Simulation summary

Within B3LYP-D4/C-PCM, the aqueous cleavage of the Si-Si bond of SiH(GeH3)(SiH3)-SiH3 (a cluster model of SiGe) by HF2⁻ (3 further explicit waters, etchant at 1 mol/L, associative path) (remark: this method missed its lab check) is found to have a free energy rise between the two structures that determine the ωB97M-V barrier (25 °C) of 140.5 kJ/mol.
attack by H<sub>2</sub>O<sub>2</sub>, with retention of its O–O bond, that ruptures the Si–O bond of a Si(OSiH<sub>3</sub>)<sub>2</sub>F-OSiH<sub>3</sub> cluster representing SiO<sub>2</sub> in aqueous medium (1 M etchant, 3 more waters treated explicitly, associative channel) was studied in B3LYP-D4/C-PCM (remark: this method missed its lab check), where its free energy rise between the two structures that determine the ωB97M-V barrier (25 °C) equals 83.7 kJ/mol.
the aqueous cleavage of the Al-O bond of Al(OH)2(H2O)-OSi(OH)3 (a cluster model of a silicate of Al) by water (microsolvated by 3 additional waters, hydrolysis in pure water) was studied in B3LYP-D4/C-PCM (remark: this method missed its lab check; the metal has fewer neighbors than in many solids, so may react far more easily than its film; the metal may hold too few waters; ωB97M-V's barriers on metals are below measured ones; forms with a further bridge, which can be much lower, were left out), where its free energy rise between the two structures that determine the ωB97M-V barrier (25 °C) equals 51.5 kJ/mol.
Within B3LYP-D4/C-PCM, HF<sub>2</sub>⁻-induced splitting of Si(OSiH<sub>3</sub>)(OH)<sub>2</sub>-OH (SiO<sub>2</sub> model cluster) at its Si–O bond under aqueous conditions (1 M etchant, 3 more waters treated explicitly, associative channel) (remark: this method missed its lab check) is found to have a free energy rise between the two structures that determine the ωB97M-V barrier (25 °C) of 52.9 kJ/mol.
Within B3LYP-D4/C-PCM, aqueous-phase Si–O bond scission in the SiO<sub>2</sub> cluster model Si(OH)<sub>2</sub>F-OSi(OH)<sub>3</sub> by HF in the presence of HCl (3 additional explicit water molecules, 1 M preassociated etchant, associative pathway) (remark: this method missed its lab check) is found to have a free energy rise between the two structures that determine the ωB97M-V barrier (25 °C) of 28.5 kJ/mol.
the aqueous cleavage of the W-O bond of WO2(OH)-OWO2OH (a cluster model of WO3) by H2SO4 (3 further explicit waters, etchant at 1 mol/L, its parts already together, a path on which the metal first binds the new group) was studied in B3LYP-D4/C-PCM (remark: this method missed its lab check; a lower path may exist; the metal has fewer neighbors than in many solids, so may react far more easily than its film; the metal may hold too few waters; ωB97M-V's barriers on metals are below measured ones; forms with a further bridge, which can be much lower, were left out), where its free energy rise between the two structures that determine the ωB97M-V barrier (25 °C) equals 57.7 kJ/mol.
attack by H<sub>2</sub>O<sub>2</sub>, with retention of its O–O bond, that ruptures the Zr–O bond of a Zr(OH)<sub>3</sub>-OZr(OH)<sub>3</sub> cluster representing ZrO<sub>2</sub> in aqueous medium (microsolvated by 3 extra waters, 1 mol/L etchant, metal binds the entering ligand first) was studied in B3LYP-D4/C-PCM (remark: this method missed its lab check; the metal has fewer neighbors than in many solids, so may react far more easily than its film; the metal may hold too few waters; ωB97M-V's barriers on metals are below measured ones; forms with a further bridge, which can be much lower, were left out), where its free energy rise between the two structures that determine the ωB97M-V barrier (25 °C) equals 66.0 kJ/mol.
the aqueous cleavage of the Si-O bond of Si(OSi(OH)3)2(OH)-OSi(OH)3 (a cluster model of SiO2) by F⁻ (3 further explicit waters, etchant at 1 mol/L, associative path) was studied in B3LYP-D4/C-PCM (remark: this method missed its lab check), where its free energy rise between the two structures that determine the ωB97M-V barrier (25 °C) equals 69.0 kJ/mol.